DFT results

When W(CO)₆ adsorbed on H-terminated Si(111), with one H on each top Si atom (coverage 0.87 per nm², intact) is calculated with r2SCAN+rVV10, the shortest adsorbate-surface W(ads)···H(surf) contact (non-bonded) is 3.71 Å.